Computed values

Formula; Symmetry; System; Method; Remark; Result; experimental value
Cl4Cs2InK; Cm, no. 8; -; M08-SO; -; calculated Eg^dir 5.692 eV; -
FeC4N6; P42/mnm; -; HSE06; -; calculated Eg^dir 3.434 eV; -
Cd2MoO8W; I-4, no. 82; -; B1WC; -; calculated Eg^dir 4.111 eV; -
AgAuH6Rb2; I4/mmm, no. 139; -; PBEsol; -; calculated Eg^dir 1.686 eV; -
NaZn2AlSe4; I-42m; -; HSE06; -; calculated Eg^dir 2.713 eV; -
Al3BNP3; Cm, no. 8; (010) plane strained biaxially by +1%; revM06; -; "calculated Eg^dir 2.266 eV; median of the optical transition energies 7.317 eV"; -
GaInO3 II; -; sheared by +3.38% between the [11-20] and [0001] axes; HSE06; -; "calculated Eg^dir 3.489 eV; strain energy per atom 4.158 meV/atom; shear component of the stress tensor 3.422 GPa"; unstrained GaInO3 (β-Ga2O3 type, C2/m): band gap 3.3 eV (approximate)
Hf2Se7TeZr2; Pm, no. 6; uniaxial strain ε = +1.5% along [100]; r2SCAN+D3(BJ); doubtful: the gap is so narrow that the bands may be crossed or inverted; calculated Eg^dir 0.143 eV; -